DFT results

Within r2SCAN, La8Ir5Pt in I-4, #82 is found to have an average Bader charge of La of 1.36 e, an average Bader charge of Ir of -1.84 e and an average Bader charge of Pt of -1.65 e.
Within r2SCAN+rVV10, BiSb2 in Cm, #8 is found to have an average Bader charge of Bi of 0.21 e and an average Bader charge of Sb of -0.11 e.
TbIrSi3 in I4mm, #107 was studied in r2SCAN, where its average Bader charge of Tb equals 1.67 e, its average Bader charge of Ir equals -2.67 e and its average Bader charge of Si equals 0.33 e.
Within r2SCAN+rVV10, La6SeCl8 in R-3, #148 is found to have an average Bader charge of La of 1.49 e, an average Bader charge of Se of -1.65 e and an average Bader charge of Cl of -0.91 e.
SnMo5O8 in P21/c, #14 was studied in r2SCAN+U, where its average Bader charge of Sn equals 1.50 e, its average Bader charge of Mo equals 1.66 e and its average Bader charge of O equals -1.23 e.
Within r2SCAN, TiNiPtIn in F-43m, #216 is found to have an average Bader charge of Ti of 1.51 e, an average Bader charge of Ni of -0.45 e, an average Bader charge of Pt of -1.54 e and an average Bader charge of In of 0.49 e.
VMo11 in Immm, #71 was studied in r2SCAN, where its average Bader charge of V equals 0.76 e and its average Bader charge of Mo equals -0.07 e.
Within r2SCAN, RbSrSiO3(OH) in P21, #4 is found to have an average Bader charge of Rb of 0.84 e, an average Bader charge of Sr of 1.67 e, an average Bader charge of H of 0.62 e, an average Bader charge of Si of 3.29 e and an average Bader charge of O of -1.60 e.